gaseous InMe3(NH3), name: amminetrimethylindium
functional: CCSD(T)//ωB97X-D3(BJ)
remark: not checked against measurements; the ion is at best metastable; a dipole-bound anion wouldn't show in this basis
adiabatic electron affinity (the anion is in loosely held pieces): -0.17 eV

gas-phase reaction AlEt2 → AlEt + Et
functional: PBE0-D3(BJ)
Al-C distance to the leaving ligand in the reactant: 1.980 Å
total Wiberg-Mayer bond order to the leaving ligand: 0.86
relaxed force constant of the bond that breaks: 195 N/m
Bader charge on the leaving ligand in the reactant: -0.74 e
electronic dissociation energy to unrelaxed fragments: 222 kJ/mol

Al2O3 layer on the (0001) surface of Al0.25Ga0.75N, model's 6 Al atoms bonded to three O and one N in the amorphous Al2O3 in a stack
functional: PBEsol on HSE06 geometries
remark: atoms' shifts narrowly missed their lab check; one small model of the interface; the glass has partly ordered; the frozen core made Al's shifts 12% off in test molecules; includes this model's interface dipole
mean initial-state Al 2p binding-energy shift (relative to the mean line inside the Al0.25Ga0.75N): 0.44 eV
lowest initial-state Al 2p binding-energy shift (relative to the mean line inside the Al0.25Ga0.75N): 0.31 eV
highest initial-state Al 2p binding-energy shift (relative to the mean line inside the Al0.25Ga0.75N): 0.53 eV

gas-phase reaction CH3C(O)CHCCH2 → CH2CCHCO + CH3
functional: PBE0-D3(BJ)
remark: not checked against measurements
reaction enthalpy at 298 K: 354.8 kJ/mol
reaction entropy at 298 K and 1 bar: 165 J/(mol K)

Cu2O(100) surface bearing 5.6 bridging OH groups per nm², representing the native oxide of copper, reaction O-H* + Ru(tmm)(CO)3 → O-Ru(CO)3(tmm·H)* (Ru(tmm)(CO)3 = tricarbonyl(trimethylenemethane)ruthenium) at a full inhibitor layer of (dimethylamino)trimethylsilane (bound by SiMe3(NMe2) + H* → SiC3H9* + C2H7N; 2.8 per nm²), less one molecule per cell,, 1.43 nm² cell, gas at 10 Pa
functional: transition-state theory on optB88-vdW//r²SCAN+rVV10
remark: not checked against measurements; with estimated vibrations
Arrhenius activation energy of the reaction from the adsorbed state (250 °C): 1.31 eV
log10 of the rate constant of the reaction from the adsorbed state in s⁻¹ (250 °C): 0.3
log10 of the reverse rate constant in s⁻¹ (250 °C): 7.8
log10 of the forward rate per site in s⁻¹, ignoring the reverse reaction (250 °C): -5.6

ZnO (P63mc) with Mg on 6.25% of the Zn sites (2.6×10²¹ cm⁻³), periodic array of neutral dopants, at the undoped r2SCAN lattice
functional: r2SCAN meta-GGA
remark: not checked against measurements
mean linear lattice strain if the cell were freed: -0.024 %
lattice strain along c if the cell were freed: -0.144 %
lattice strain perpendicular to c if the cell were freed: 0.035 %
linear lattice strain per dopant density: -0.09 Å³
calculated change in the band gap from the dopants' lattice strain alone: 0.003 eV

a shorted capacitor of wurtzite AlN (0001) between Pt(111) electrodes, 16 cation planes thick, fcc Pt strained to fit the film, abrupt single-domain model
functional: PBEsol with a finer k-mesh on r²SCAN+rVV10 geometries
remark: the same calculation in r2SCAN+rVV10 missed its lab check; an electrode reconstructed; includes any change in the interface's bonding
change in the electron barrier on polarization switching (pointing away from the electrode minus toward it): -0.01 eV

Al(CH3)3Br* + TiBr3* ⟶ Al(CH3)2Br* + Ti(CH3)Br3* step at the Al-terminated γ-TiAl (110) slab
functional: optB88-vdW//rev-vdW-DF2
remark: the same calculation in rev-vdW-DF2 missed its lab check; the barrier may be too low, as DFT didn't follow the whole path; only an estimate, as no saddle converged
activation barrier from the separately adsorbed reactants: 0.04 eV

CaF2(111), reaction Ca* + 2 F* + CH4(g) → Ca vacancy + CaF(CH3)(g) + HF(g) at a top Ca atom (originally bonded to 7 F), 1.52 nm² cell
functional: RPBE//r²SCAN+rVV10
remark: r2SCAN+rVV10 missed its lab check on which materials etch
overall reaction energy per atom removed: 7.40 eV

an O vacancy with added S near the interface of amorphous HfO2 on amorphous In2O3, 2.0 Å into the amorphous HfO2 from interface 1
functional: HSE06 hybrid DFT
remark: one site in one model
net spin moment (charge state +3): 1 μB
length of the S atom's shortest bond, to O (charge state +3): 1.594 Å
intrinsic atomic orbital (IAO) charge of the S atom (charge state +3): 0.43 e
largest Hirshfeld spin of one atom, on S (charge state +3): 0.42 μB

amorphous-phase InGaZnO4, O atom (bonded to 1 In, 1 Ga and 2 Zn; to 1 Ga and 2 Zn without the defect; 3.64 Å from the defect) at an O vacancy holding one H (charge -1; as H on metal; the missing O was bonded to 3 In and 1 Zn; nearest metals Zn at 1.7 Å, In at 2.0 Å, In at 2.3 Å, In at 2.3 Å and Zn at 3.0 Å)
functional: r2SCAN meta-GGA
remark: not checked against measurements; a learned potential made the glass; it may ionize in a larger cell; metals trap two of the electrons, and in HSE06 such forms are almost never as stable as charge +1; without the cell's charged background, about 0.2 eV higher per unit of positive charge; with the core hole its sign may differ
initial-state O 1s binding-energy shift (relative to its element's mean in the defect-free film): 0.36 eV
initial-state O 1s binding-energy shift (relative to the same atom without the defect): -0.07 eV

HfN in Fm-3m, no. 225, diffusion of interstitial H
functional: RPBE on rescaled r²SCAN geometries
remark: not checked against measurements
migration barrier for diffusion in three dimensions (without zero-point energy): 1.33 eV
migration barrier for diffusion in three dimensions (with zero-point energy from r2SCAN): 1.31 eV

H adatom overlayer on Cu(111), 0.9 nm² cell
functional: rev-vdW-DF2
remark: at best metastable in rev-vdW-DF2
mean formation energy per adsorbate (20.0 per nm², against H2(g)): 0.03 eV
mean formation energy per adsorbate (22.2 per nm², against H2(g)): 0.15 eV

a-Al2O3 with an OH site density of 7.2 sites/nm², reaction O-H* + Ru(EtCp)(dmpd) → O-Ru(EtCp)* + Hdmpd (Ru(EtCp)(dmpd) = (2,4-dimethylpentadienyl)(ethylcyclopentadienyl)ruthenium), 1.11 nm² cell
functional: rev-vdW-DF2//r²SCAN+rVV10
remark: not checked against measurements; one patch of a glass that a learned potential made; the slab has a lower form
reaction energy (from the separated reactants to the adsorbed products): -0.22 eV
reaction energy (from the separated reactants to the separated products): 0.86 eV
desorption energy of the gaseous product: 1.07 eV

reaction of HF with SiH(OH)2(GeH3) in water to give SiHF(OH)2 and GeH4, undissociated molecules at 1 mol/L in pure water, no explicit solvent
functional: r²SCAN-D4/SMD//B3LYP-D4
remark: checked against only a few measurements; the continuum hydrates HF too weakly
Gibbs energy of reaction at 25 °C: -147.5 kJ/mol

Mo(110)-(2×1) with 0.5 ML of O in threefold hollow sites, Si atom (in Cl3Si; bonded to 3 Cl, and to O of the surface) of reacted SiCl4 (split into Cl3Si (on O) and Cl (on Mo)), coverage 0.89 per nm²
functional: r²SCAN on r²SCAN+rVV10 geometries
remark: other products may be lower
Bader charge of Si (ground state): 2.98 e
Bader charge of Si (with the core hole, counting its charge): 2.47 e
adsorbate's gain of Bader electrons with the core hole (which overstates the charge transfer): 0.68

180° domain wall of (010) orientation in HfO2 in its polar orthorhombic Pca2_1 structure, with the tetragonal pattern kept and the polar layers shifted by half a cell, strained across the polar axis by +3% along a and 0% along b
functional: LDA on r²SCAN+rVV10 geometries
remark: not checked against measurements
wall energy: 390 mJ/m²
barrier for the whole wall to move one step (with oxygen staying in its cation tetrahedron): 25.0 mJ/m²

electron-attachment-induced fragmentation of vapor-phase IrO2I into IrO2⁻ and neutral I
functional: CCSD(T)//ωB97X-D3(BJ)
remark: not checked against measurements; some of this molecule's thresholds have a large triples correction
thermochemical threshold energy at 0 K: -1.04 eV

the gas-phase dissociative ionization e⁻ + GeEtCl3 → GeEtCl2⁺ + Cl + 2 e⁻
functional: B2GP-PLYP-D3(BJ)//ωB97X-D3(BJ)
remark: not checked against measurements
thermochemical threshold energy at 0 K: 11.50 eV

p-OSG (SiCOH) with 2 CH3 per 3 Si (cell composition Si27C18O45H54), one Ar atom
functional: transition-state theory on PBE0-D3(BJ) on r²SCAN+rVV10 geometries
remark: not checked against measurements; the glass is a bond-switching model; may be far too high, as there is hardly a barrier; uncertain by an order of magnitude or more; a real film may be far more permeable; in some cells the top is approximate, as no saddle converged
log10 of the permeability in mol/(m s Pa) (dilute gas, 25 °C, median over 5 cells): -11.1
log10 of the permeability in mol/(m s Pa) (dilute gas, 200 °C, median over 5 cells): -11.6
log10 of the permeability in mol/(m s Pa) (dilute gas, 400 °C, median over 5 cells): -11.9

TiSi2 in Fddd, no. 70, interstitial Ti, with a the shortest axis and c the longest
functional: r2SCAN meta-GGA
remark: not checked against measurements
migration volume (along c): 1.4 Å³
Vineyard attempt frequency (along c): 30 THz
magnitude of the saddle's imaginary frequency (along c): 2.1 THz

a-SiO2 with an OH site density of 4.1 sites/nm², reaction Al(iBu)3 → AlC8H18* + C4H9* (Al(iBu)3 = triisobutylaluminium), 1.45 nm² cell
functional: r²SCAN+rVV10
remark: one patch of a glass that a learned potential made; the slab has a lower form
C-Si distance at the transition state (a bond that the reaction forms): 2.40 Å
Si-O distance at the transition state (a bond that the reaction breaks): 1.78 Å
lower bound on the transition state's imaginary frequency: 110 cm-1

reaction Ir(acac)3(g) + 57/2 O3(g) → Ir(s) + 9 CO2(g) + 6 CO(g) + 57/2 O2(g) + 21/2 H2O(g), acac: acetylacetonate
functional: ωB97M-V with measured sublimation enthalpies
remark: this method missed its lab check
reaction enthalpy at 298 K: -111.16 eV

Ti-alloyed polar Pca2₁ Hf0.5Zr0.5O2 with Ti on 12.5% of cation sites, stress-free, one quasi-random Hf14Zr14Ti4O64 cell, uniform polarization reversal with the polar and spacer layers swapping roles
functional: DFT (PBEsol)
remark: not checked against measurements; another path to the same state is lower
switching barrier: 58.5 meV per formula unit